Calculated properties

formula & symmetry & method & spin polarisation of the current [%] & root-mean-square Fermi velocity [10⁵ m/s] & lowest plasma frequency of any direction [eV] & resistivity times mean free path [10⁻¹⁶ Ω m²] & resistivity times mean free path, along the best axis [10⁻¹⁶ Ω m²] & resistivity times mean free path, along the worst axis [10⁻¹⁶ Ω m²] \\
\hline
orthorhombic YMnGe & Pnma & r2SCAN+rVV10 & 0.00 & 1.38 & 0.91 & 53.5 & 36.0 & 83.8 \\
tetragonal LaY$_3$Mn$_4$Si$_4$ & P4mm & r2SCAN+rVV10 & 0.00 & 1.33 & 0.88 & 81.7 & 77.3 & 92.3 \\
hexagonal ScMnSi & P-62m & r2SCAN+rVV10 & 0.00 & 1.47 & 0.76 & 42.8 & 19.3 & 108.6 \\